DFT results

[strained cells' stresses (r2SCAN)] TlCuHfS3 (#62): longitudinal modulus used as AMSET input = 75 GPa
[strained cells' stresses (r2SCAN+rVV10)] Na2AuSb (#63), temperature: 600, carriers: electrons, doping: 19: longitudinal modulus used as AMSET input = 52 GPa
[strained cells' stresses (r2SCAN)] HgAs2 (#33), temperature: 600, bands: hse06, carriers: electrons, doping: 19: longitudinal modulus used as AMSET input = 73 GPa
[strained cells' stresses (r2SCAN)] La3Cu3BiSb3 (#161), temperature: 900, bands: hse06, carriers: holes, doping: 19: longitudinal modulus used as AMSET input = 135 GPa
[strained cells' stresses (r2SCAN+rVV10)] CuGa3As2Te2 (#115): longitudinal modulus used as AMSET input = 113 GPa
[strained cells' stresses (r2SCAN+rVV10)] beta-magnesium arsenide, temperature: 900, bands: hse06, carriers: electrons, doping: 19: longitudinal modulus used as AMSET input = 97 GPa
[strained cells' stresses (r2SCAN+rVV10)] TlInSe2 (thallium indium diselenide) (#166): longitudinal modulus used as AMSET input = 80 GPa
[strained cells' stresses (r2SCAN+rVV10)] Na2AuAs (Cmcm), temperature: 600, bands: hse06, carriers: electrons, doping: 19: longitudinal modulus used as AMSET input = 62 GPa
[strained cells' stresses (r2SCAN+rVV10)] MgSb2 (#98), temperature: 600, bands: hse06, carriers: holes, doping: 19: longitudinal modulus used as AMSET input = 53 GPa
[strained cells' stresses (r2SCAN)] HgCdIn4Se8 (#216), temperature: 600, bands: hse06, carriers: holes, doping: 19: longitudinal modulus used as AMSET input = 84 GPa
[strained cells' stresses (r2SCAN)] AuAlGeSe4 (#82), temperature: 600, bands: hse06, carriers: holes, doping: 19: longitudinal modulus used as AMSET input = 68 GPa
[strained cells' stresses (r2SCAN+rVV10)] BiRhSe (#61), temperature: 600, bands: hse06, carriers: electrons, doping: 19: longitudinal modulus used as AMSET input = 195 GPa
[strained cells' stresses (r2SCAN+rVV10)] SiAsTe3 (#148), temperature: 600, bands: hse06, carriers: holes, doping: 19: longitudinal modulus used as AMSET input = 50 GPa
[strained cells' stresses (r2SCAN+rVV10)] PtSiS (P213), temperature: 900, bands: hse06, carriers: holes, doping: 19: longitudinal modulus used as AMSET input = 290 GPa
[strained cells' stresses (r2SCAN+rVV10)] Sb2Te3 (C2/m), temperature: 600, carriers: electrons, doping: 19: longitudinal modulus used as AMSET input = 49 GPa
[strained cells' stresses (r2SCAN+rVV10)] β-vanadium pentoxide (#11), temperature: 900, bands: hse06, carriers: electrons, doping: 19: longitudinal modulus used as AMSET input = 129 GPa
[strained cells' stresses (r2SCAN)] sulvanite Cu3NbTe4, temperature: 900, bands: hse06, carriers: electrons, doping: 19: longitudinal modulus used as AMSET input = 65 GPa
[strained cells' stresses (r2SCAN+rVV10)] As2SeS2 (#14): longitudinal modulus used as AMSET input = 40 GPa
[strained cells' stresses (r2SCAN+rVV10)] Ag3Sn2Ge3P6 (#217), temperature: 600, bands: hse06, carriers: holes, doping: 19: longitudinal modulus used as AMSET input = 125 GPa
[strained cells' stresses (r2SCAN+rVV10)] Ba2CeS4 (#55): longitudinal modulus used as AMSET input = 80 GPa
[strained cells' stresses (r2SCAN)] Zn2BiSb3 (P41), temperature: 900, bands: hse06, carriers: electrons, doping: 19: longitudinal modulus used as AMSET input = 71 GPa
[strained cells' stresses (r2SCAN)] Ba2ZnN2 (I4/mmm), temperature: 600, bands: hse06, carriers: electrons, doping: 19: longitudinal modulus used as AMSET input = 91 GPa
[strained cells' stresses (r2SCAN+rVV10)] Cu2MgSiTe4 (#121), temperature: 600, bands: hse06, carriers: electrons, doping: 19: longitudinal modulus used as AMSET input = 85 GPa
[strained cells' stresses (r2SCAN+rVV10)] CdAlBiTe (#160), temperature: 600, bands: hse06, carriers: holes, doping: 19: longitudinal modulus used as AMSET input = 70 GPa
[strained cells' stresses (r2SCAN)] Mg5ZnSb2As2 (P3m1), temperature: 300, bands: hse06, carriers: electrons, doping: 19: longitudinal modulus used as AMSET input = 84 GPa
[strained cells' stresses (r2SCAN+rVV10)] AgCuZnSiTe4 (#82), temperature: 900, bands: hse06, carriers: holes, doping: 19: longitudinal modulus used as AMSET input = 85 GPa
[strained cells' stresses (r2SCAN)] AgAlSi2As4 (#82), temperature: 600, bands: hse06, carriers: electrons, doping: 19: longitudinal modulus used as AMSET input = 131 GPa
[strained cells' stresses (r2SCAN+rVV10)] TlBiTeSe (#160), temperature: 300, bands: hse06, carriers: holes, doping: 19: longitudinal modulus used as AMSET input = 64 GPa
[strained cells' stresses (r2SCAN+rVV10)] BaCa4Se5 (#166), temperature: 300, bands: hse06, carriers: holes, doping: 19: longitudinal modulus used as AMSET input = 94 GPa
[strained cells' stresses (r2SCAN+rVV10)] Cd2SbAs (#14), temperature: 600, bands: hse06, carriers: holes, doping: 19: longitudinal modulus used as AMSET input = 85 GPa
[strained cells' stresses (r2SCAN+D4)] Y2GeI2 (#166), temperature: 900, bands: hse06, carriers: electrons, doping: 19: longitudinal modulus used as AMSET input = 45 GPa
[strained cells' stresses (r2SCAN+rVV10)] Zn2SnSb2I2 (P-4m2), temperature: 600, bands: hse06, carriers: electrons, doping: 19: longitudinal modulus used as AMSET input = 43 GPa